Calculated properties

According to RPBE//r2SCAN+rVV10, the reaction NH3(g) + C2H5* → NH2* + C2H6(g) (exchange with a surface group; the molecule's H atom bonds to the surface group's C atom, and the rest of the molecule stays on the surface) at a surface In atom on InN(0001) with H background coverage around the reaction site (H on three top atoms in four, a neighbouring In bears H, 1.30 nm² cell) (remark: not checked against measurements) has a ΔE_ads before reaction (negative if bound) of -0.93 eV, a ΔE_rxn from the separated reactants to the separated products of -0.87 eV and a reaction energy excluding product desorption (separated reactants to adsorbed products) of -0.25 eV.
At the RPBE//r2SCAN+rVV10 level, the reaction O-Sb(OEt)2* + Se(SiMe3)2 → O-Sb(OEt)(Se(SiMe3))* + SiMe3(OEt) (ligand swap with a co-reactant; following O-H* + Sb(OEt)3 → O-Sb(OEt)2* + EtOH; the grafted Sb is bonded to one O of the surface) on α-cristobalite SiO2(101) terminated by 4.9 non-geminal single silanol groups per nm² (1.63 nm² cell) (remark: not checked against measurements) shows a ΔE_ads before reaction (negative if bound) of 0.26 eV, a ΔE_rxn from the separated reactants to the separated products of -0.56 eV and a reaction energy excluding product desorption (separated reactants to adsorbed products) of 0.73 eV.
According to HSE06-D3(BJ)//r2SCAN+rVV10, the etch step (*Si)2(*SiBr)SiBr + Cl(g) → (*Si)2SiBrCl + *SiBr• (Cl• breaking the Si-Si dimer bond) on Br-terminated Si(100)-(2×1), one Br per dimer atom (1.18 nm² cell) (remark: not checked against measurements; without the halogen atom's spin-orbit coupling) has an adsorption energy of the reactant in the initial state, negative when bound of -0.40 eV, a reaction energy ΔEr from the isolated reactants to the product of -1.12 eV and a ΔE (separated reactants → product, best site) of -1.27 eV.
According to RPBE//r2SCAN+rVV10, the reaction NH3(g) + CH3* → NH2* + CH4(g) (exchange with a surface group; the molecule's H atom bonds to the surface group's C atom, and the rest of the molecule stays on the surface) at a surface Ga atom on otherwise clean GaN(10-10) with one Si atom in the nearest like top site that isn't bonded to the site (a neighbouring N bears H, 1.32 nm² cell) (remark: not checked against measurements) has a ΔE_ads before reaction (negative if bound) of -1.26 eV, a ΔE_rxn from the separated reactants to the separated products of -0.98 eV, a reaction energy excluding product desorption (separated reactants to adsorbed products) of -0.79 eV and an energy of desorption of the gaseous product of -0.19 eV.
According to RPBE//r2SCAN+rVV10, the etch step *InCl + HCl(g) → *InCl-Cl + H (on 1 P), where Cl is shared with In (HCl splitting its H-Cl bond; once the site has reacted with 1 HCl) on clean InP(110) (1.47 nm² cell) (remark: not checked against measurements) has an adsorption energy of the reactant in the initial state, negative when bound of -0.26 eV.
At the ωB97M-V//r2SCAN+rVV10 level, the ligand transfer Cl* + HI → I* + HCl, which hands I to a top Mg atom (originally bonded to 5 Cl) on MgCl2(10-14) slab (1.56 nm² cell) (remark: not checked against measurements) shows an adsorption energy of the reactant in the initial state, negative when bound of -0.36 eV, a ΔE_rxn (separated reactants → separated products) of 0.09 eV and an E(adsorbed products) − E(separated reactants) of 0.25 eV.
According to ωB97M-V//r2SCAN+rVV10, the reaction N-H* + FeCp2 → N-Fe(C5H5)* + CpH (first ligand exchange) on beta-Si3N4 (0001) surface, 6.0 NH2/nm² + 6.0 NH/nm² (1.50 nm² cell) (remark: not checked against measurements) has a ΔE_ads before reaction (negative if bound) of -0.57 eV, a ΔE_rxn from the separated reactants to the separated products of 1.25 eV and a reaction energy from separated reactants to separated products, best site found of 0.83 eV.
According to rev-vdW-DF2//r2SCAN+rVV10, the etch step (*C)2(*CH)CH + NF2(g) → (*C)2(*CH)C• + NHF2(g) (NF2• taking H) on C(100)-(2×1):H diamond with one H per dimer C (1.01 nm² cell) (remark: not checked against measurements) has an energy of adsorption before reaction (negative = favourable) of -0.12 eV and a ΔE (separated reactants → separated products) of 1.31 eV.
At the HSE06-D3(BJ)//r2SCAN+rVV10 level, the etch step (*Ge)(*GeF)2GeF + H2O(g) → (*Ge)(*GeF)GeF(OH) + *GeHF (H2O breaking the Ge-Ge chain bond) on slab of Ge(110) whose top-layer atoms are each capped with one F (1.36 nm² cell) (remark: not checked against measurements) shows an energy of adsorption before reaction (negative = favourable) of -0.48 eV and an energy of the product state with respect to the non-interacting reactants of 0.64 eV.
At the RPBE//r2SCAN+rVV10 level, the reaction O-H* + ZrCl4 → O-ZrCl3* + HCl (first ligand exchange) on hexagonal wurtzite ZnO(0001) surface hydroxylated with 5.6 bridge-bonded OH per nm² (1.08 nm² cell) (remark: not checked against measurements; a more strongly bound state lies off this path; the polar slab has an unscreened field) shows a ΔE_ads before reaction (negative if bound) of -2.06 eV.
According to HSE06-D3(BJ)//r2SCAN+rVV10, the etch step CF3I(g) → CF3 (on 1 Al and 1 O) + I (on 2 Al) (CF3I breaking its C-I bond) on bare (1-102)-oriented α-Al2O3 surface (1.22 nm² cell) (remark: not checked against measurements) has an energy of adsorption before reaction (negative = favourable) of -0.79 eV and an energy of the product state with respect to the non-interacting reactants of -2.09 eV.
At the ωB97M-V//r2SCAN+rVV10 level, the reaction OH* + MeOH → OMe* + H2O (surface group's replacement) on hydroxylated anatase TiO2(001), with 4.7 terminal OH per nm² (1.28 nm² cell) (remark: not checked against measurements) shows a ΔE_ads before reaction (negative if bound) of -0.72 eV, a ΔE_rxn from the separated reactants to the separated products of -0.19 eV, a reaction energy excluding product desorption (separated reactants to adsorbed products) of -0.56 eV and an energy of desorption of the gaseous product of 0.37 eV.
According to HSE06-D3(BJ)//r2SCAN+rVV10, the reaction O-H* + AlCl3 → O-AlCl2* + HCl (first ligand exchange) on hydroxylated (001) surface of monoclinic ZrO2, bearing 7.5 bridging OH groups per square nanometre (1.07 nm² cell) (remark: not checked against measurements) has a ΔE_ads before reaction (negative if bound) of -3.01 eV, a ΔE_rxn from the separated reactants to the separated products of -2.10 eV, a reaction energy from separated reactants to separated products, best site found of -2.57 eV, a reaction energy excluding product desorption (separated reactants to adsorbed products) of -2.62 eV and an energy of desorption of the gaseous product of 0.53 eV.
According to HSE06-D3(BJ)//r2SCAN+rVV10, the reaction SiH2Cl2(g) + H* → SiH2Cl* + HCl(g) (exchange with a surface group; the molecule's Cl atom bonds to the surface group's H atom, and the rest of the molecule stays on the surface) at a surface N atom on H-passivated GaN(000-1) (H on three top atoms in four, 1.05 nm² cell) (remark: not checked against measurements) has a ΔE_ads before reaction (negative if bound) of -1.98 eV and a ΔE_rxn from the separated reactants to the separated products of 0.11 eV.
According to rev-vdW-DF2//r2SCAN+rVV10, the ligand transfer F* + AlCl3 → Cl* + AlFCl2, which hands Cl to a top Mg atom (originally bonded to 5 F) on MgF2(110) slab (1.58 nm² cell) (remark: not checked against measurements) has an adsorption energy of the reactant in the initial state, negative when bound of -2.02 eV.
At the r2SCAN+rVV10 level, the etch step Br2(g) → Br (on 1 Ge) + Br (on 1 O) (Br2 breaking its Br-Br bond) on bare rutile GeO2(110) slab (1.07 nm² cell) (remark: not checked against measurements; sensitive to the slab's thickness) shows an energy of adsorption before reaction (negative = favourable) of -0.75 eV and an energy of the product state with respect to the non-interacting reactants of -0.49 eV.